CaBr2·4H2O [P-1] / r2SCAN+rVV10 shifted to the HSE06 gap / refractive index n (λ → ∞): 1.67 / ion-clamped dielectric constant: 2.78 / n(589 nm): 1.69 / optical birefringence (λ → ∞): 0.049 / birefringence Δn at 589 nm: 0.053 / V-number: 45
Na2BeO2 [P21/c] / DFT (r2SCAN) / effective electron mass at 25° to the [101] direction: 0.48 m_0 / conduction-band effective mass along b: 0.49 m_0 / effective electron mass at 5° to the [10−1] direction: 0.57 m_0
CuPd6Ti [P4/mmm] / DFT (r2SCAN) / unscreened plasma frequency: 4.16 eV / root mean square (RMS) electron velocity on the Fermi surface: 3.56 ×10⁵ m/s / resistivity–mean free path product (ρλ): 11.4 ×10⁻¹⁶ Ω m² / ωp,min: 4.10 eV / largest principal plasma frequency: 4.18 eV / ρλ product along the best axis: 11.3 ×10⁻¹⁶ Ω m²
PSb2Te3Y6 [C2/m] / r2SCAN+rVV10 / D(EF) with spin-orbit interaction: 0.32 per eV per atom
MgAuGa [F-43m] / DFT (r2SCAN) / number of electrons in occupied 5d states per Au atom: 9.7 / band center ε_5d − EF of occupied Au states: -5.33 eV / number of electrons in occupied 4s states per Ga atom: 1.6 / band center ε_4s − EF of occupied Ga states: -6.10 eV / number of electrons in occupied 4p states per Ga atom: 2.7 / band center ε_4p − EF of occupied Ga states: -2.80 eV
AlAu2CaMg [I-4m2] / DFT (r2SCAN) / ε2 at 3 eV excluding the intraband (Drude) term: 4.8 / ε2 at 5 eV excluding the intraband (Drude) term: 4.9
YbHfP2 [R-3m] / DFT (r2SCAN) / ε2 at 3 eV excluding the intraband (Drude) term: 10 / ε2 at 5 eV excluding the intraband (Drude) term: 9.7
F8GeNi2 [C2/m] / r2SCAN+U / 11 component of the elastic stiffness tensor in Voigt notation: 163 GPa / 12 component of the elastic stiffness tensor in Voigt notation: 31.9 GPa / 13 component of the elastic stiffness tensor in Voigt notation: 50.2 GPa / 22 component of the elastic stiffness tensor in Voigt notation: 237 GPa / 23 component of the elastic stiffness tensor in Voigt notation: 43.1 GPa / 33 component of the elastic stiffness tensor in Voigt notation: 165 GPa